Sb₂STe₂ [R3m, #160], Bi substitutional on Te (6-fold site), sublattice concentration 1/14 | PBE+D3(BJ) | substitution energy 1.05 eV
monoclinic InGaO₃, (001) surface, slab thickness = 5.9 Å | rev-vdW-DF2 | theoretical band gap 0.75 eV [measured: bulk InGaO3 (β-Ga2O3 type, C2/m): band gap = 3.3 eV (approximate)]
K₂PtC₂ [P-3m1, #164] | r²SCAN | volume 23.8 Å³ per atom
LuIn3 [Pm-3m], (111) surface, 10.4 Å film | PBEsol | work function 4.12 eV
GeSb [Fm-3m, #225], (001) surface, slab thickness = 14.3 Å | PBE | theoretical band gap 0.00 eV
In₃GaAl₂P₂As₄ [Pm, #6] | PET-MAD-S 1.6 (machine-learned potential) | bulk modulus 64 GPa
ordered Ge₀.₅Si₀.₅O₂ [P2₁/c, #14], (001) surface, slab thickness = 7.1 Å | PBE | mean distance to the nearest neighbour 1.706 Å | distance between the film's outermost nuclei 6.578 Å | shortest distance between two atoms 1.629 Å
In4AlP4As [Cm], neutral As interstitial, 30-atom cell | HSE06 (remark: doubtful) | net spin moment of the cell 0.000 μB | largest spin moment on one atom 0.000 μB
Ge3Si3N8 [R3], neutral Si-on-Ge antisite, 28-atom cell | PBEsol | mean outward shift of the defect site's first shell of neighbours -0.087 Å | largest shift of a host atom 0.093 Å
PdNiGe₂ [Pmn2₁, #31], (100) surface, slab thickness = 7.1 Å | PET-OMat-S (machine-learned potential) | surface energy 1.10 J/m²
diamond (C) | revPBE | longitudinal speed of sound in a polycrystal 18.01 km/s | transverse speed of sound in a polycrystal 12.23 km/s | elastic Debye temperature 2218 K [measured: longitudinal speed of sound = 18000 m/s (diamond, average value), transverse speed of sound = 12.304 km/s (cubic, 0 K), Debye temperature = 1860 K (diamond, approximate)]
ordered PbS₀.₅Se₀.₂₅Te₀.₂₅ [C2/m, #12] | PW91 | theoretical smallest direct gap 0.535 eV
GaScN2 [R3m], (11-20) surface, 9.9 Å film | HSE06 | ionization potential 4.88 eV
Ge₂SiN₄ [I-42d, #122], neutral Si vacancy, 28-atom supercell, referenced to the pure elements | PBE (remark: doubtful: it includes the strain energy of another functional's geometry) | defect formation energy 10.21 eV
VS₂O₈ [R3, #146], N substitutional on O (site 8 of 8), sublattice concentration 1/24 | HSE06 | theoretical widest gap near the Fermi level 2.574 eV | theoretical gap between filled and empty levels 2.574 eV | net spin moment of the cell 2 μB | largest spin moment on one atom 0.816 μB
L21-Ni₂TiAl, neutral Ti vacancy, 32 atoms per supercell | PBEsol | mean outward shift of the defect site's first shell of neighbours 0.033 Å | largest shift of a host atom 0.049 Å
ScAlO₃ [R3c, #161] | MACE-MPA-0 (machine-learned potential) | elastic constant C44 101.5 GPa | Poisson's ratio (Hill average) 0.260 | longitudinal speed of sound in a polycrystal 8.927 km/s | transverse speed of sound in a polycrystal 5.085 km/s | elastic Debye temperature 780.6 K [measured: ScAlO3 (perovskite, Pnma): longitudinal speed of sound = 10.08 km/s (isotropic aggregate value), transverse speed of sound = 5.72 km/s (isotropic aggregate)]
K₂TaSbO₆ [Fm-3m, #225], F substitutional on O, sublattice concentration 1/24 | PBEsol | substitution energy 0.29 eV
SnSi₂O₆ [C222, #21] | PBEsol | energy of formation -2.31 eV per atom
WMoN [Imma], (110) surface, 7.4 Å film | revPBE | work function 4.15 eV
HfZr₂N₃ [I4/mmm, #139], (110) surface, slab thickness = 6.9 Å | rev-vdW-DF2 (remark: doubtful: it includes the strain energy of another functional's geometry) | surface energy 1.81 J/m²
ordered Mg₀.₁₂₅Zn₀.₈₇₅O [P3m1, #156], neutral Zn vacancy (site 5 of 7), 48-atom supercell, referenced to the pure elements | PBEsol | defect formation energy 5.49 eV
Ru₂Rh [Cmcm, #63], (001) surface, slab thickness = 10.7 Å | WC (remark: doubtful: it includes the strain energy of another functional's geometry) | surface energy 2.87 J/m²
ordered CoNiAs₁.₅P₀.₅ [Pmm2, #25] | PET-OMat-S (machine-learned potential) | highest zone-centre vibration of the computed cell 343.3 cm⁻¹